We ran PBEsol on hexagonal copper monoselenide (+0.75% isotropic strain within the (0001) plane) and found that its density of states within about 0.4 eV of the Fermi level is 0.352 states/eV per atom. We ran PBEsol on NbTa3O8 (P4/mmm) (remark: doubtful) and found that its density of states within about 0.4 eV of the Fermi level is 0.864 states/eV per atom. We ran PW91 on Ta2NbWSe8 (P2/m) and found that its density of states within about 0.4 eV of the Fermi level is 0.655 states/eV per atom. When HfZrTi2Se8 (Pmm2) (-2% isotropic strain within the (001) plane) is calculated with r2SCAN (remark: doubtful: the average over energy may be far from the value at the Fermi level itself, and can even change the other way), the density of states within about 0.4 eV of the Fermi level is 0.270 states/eV per atom.